According to ωB97M-V/SMD//B3LYP-D4, the first transition state in the aqueous cleavage of the Si-Si bond of Si(OSiH3)(SiH3)2-SiH3 (a cluster model of silicon under its native oxide) by F⁻ (3 further explicit waters, etchant at 1 mol/L, associative path; at this point: Si-F forms) has a Wiberg bond index of the Si–Si bond to the leaving group of 0.95, an IAO partial charge of the central Si of 0.60 e, an IAO charge on the leaving Si of 0.36 e and a Si-F Wiberg bond order (forming bond) of 0.16.
At the HSE06 on r²SCAN+rVV10 geometries level, an antiparallel bilayer of HfSe2 on ZrSe2 in AbC AcB stacking (sites lettered from the bottom, anions in capitals, strained to a common lattice) (remark: not checked against measurements) shows a theoretical band gap of 1.10 eV.
According to CCSD(T)//ωB97X-D3(BJ), the gas-phase ion-pair formation e⁻ + OsMe → Os⁺ + CH3⁻ + e⁻ (remark: not checked against measurements) has a thermochemical onset at 0 K of 10.65 eV.
According to PBE0-D3(BJ), the gas-phase reaction SrF2 → SrF + F (remark: not checked against measurements) has a bond dissociation enthalpy at 298 K of 555.2 kJ mol⁻¹ and a reaction entropy at 298 K and 1 bar of 113 J/(mol K).
According to LDA, Ce-doped antipolar orthorhombic Pbca Hf0.5Zr0.5O2 with 6.25% of the cation sites occupied by Ce (in-plane cell vectors of the polar phase's (001) plane scaled by -2% biaxial strain, own orientation of lowest energy, one special quasi-random Hf15Zr15Ce2O64 cell) (remark: not checked against measurements) has an energy referenced to the polar Pca21 film of -41.9 meV per formula unit.
At the LAK on r²SCAN geometries level, an O atom (bonded to 2 In and 1 Ga; 3.46 Å from the defect) at an O vacancy (charge 0; the missing O was bonded to 2 In and 1 Ga; nearest metals Ga at 1.6 Å, In at 1.7 Å, In at 2.2 Å, Zn at 3.8 Å and In at 3.9 Å) in In-Ga-Zn oxide (amorphous, 2:1:1 metal atomic ratio) (remark: such values missed their lab check; a learned potential made the glass) shows an oxygen-17 quadrupolar coupling C_Q of 4.36 MHz.
According to PBEsol, GaN (P6_3mc) (wurtzite phase, under pure shear stress on the (10-11) plane in the [-12-10] direction) has a Cauchy shear stress τ under 1.4% shear deformation of 1.45 GPa, a Cauchy shear stress τ under 3.5% shear deformation of 3.61 GPa, a Cauchy shear stress τ under 7% shear deformation of 7.11 GPa, a Cauchy shear stress τ under 10.5% shear deformation of 10.4 GPa, a Cauchy shear stress τ under 14% shear deformation of 13.4 GPa and a Cauchy shear stress τ under 17.5% shear deformation of 16.1 GPa.
At the ωB97X-D3(BJ) level, gaseous Si(SiMe3)Cl3 (name: trichloro(trimethylsilyl)silane) shows a q_Hirshfeld(central Si) of 0.25 e, a Hirshfeld charge on the trimethylsilyl ligand of 0.11 e and a q_Hirshfeld per Cl atom of -0.12 e.
At the r²SCAN+rVV10 level, a Cl atom (bonded to 3 Mo of the surface) of the adsorbed product of the step WCl5 → WCl4* + Cl* on bare Mo(110) slab (surface coverage 0.89 nm⁻²) (remark: the product may have lower forms) shows a closest Cl–Mo contact distance to the surface of 2.46 Å, a d_max(Cl–Mo) to the surface of 2.62 Å and a height along the surface normal, measured from the adsorbate-free slab's topmost heavy atom of 1.9 Å.
According to harmonic transition-state theory on optB88-vdW//rev-vdW-DF2, the reaction RhCl(CO)2* → RhCl(CO)* + CO* on Si-terminated MnP-type RhSi(011) (axes b < a < c) (remark: the same calculation in rev-vdW-DF2 missed its lab check on barriers; it probably has a faster way to split; DFT didn't follow the whole path) has a 200 °C forward rate constant, log10(k/s⁻¹) of 9.1, a 300 °C forward rate constant, log10(k/s⁻¹) of 9.8, a 400 °C forward rate constant, log10(k/s⁻¹) of 10.4, a log₁₀(k_−1/s⁻¹), reverse step, per site with θ = 1 for each reacting adsorbate, T = 300 °C of 9.9 and a base-10 logarithm of the reactive sticking coefficient at 300 °C of 0.0.
According to HSE06-D3(BJ)//r²SCAN+rVV10, the reaction N-H* + Zr(NMe2)4 → N-Zr(NMe2)3* + HNMe2 (first ligand exchange) on (101) face of low cristobalite (SiO2) carrying 4.9 NH2 per nm² (lateral cell area of 1.63 nm²) (remark: not checked against measurements; the surface is metastable, as it has a lower form) has an E_ads before reaction (negative = bound) of -1.03 eV, an E(separated products) − E(separated reactants) of -0.53 eV, an energy change from the separated reactants to the separated products, at the energetically preferred site found of -0.87 eV, a reaction energy from separated reactants to adsorbed products, before desorption of -1.48 eV and an E_des (product) of 0.95 eV.
According to PBEsol, a free-standing 1.25 nm diameter [111] nanowire of Pt (Fm-3m) (55 atoms per repeat, 300 K, current along the wire) (remark: not checked against measurements) has a G_ball (ΔE_F = -0.2 eV) of 10.6 G₀, a G_ball (ΔE_F = -0.1 eV) of 9.06 G₀, a G_ball (ΔE_F = +0.1 eV) of 7.77 G₀ and a G_ball (ΔE_F = +0.2 eV) of 6.71 G₀.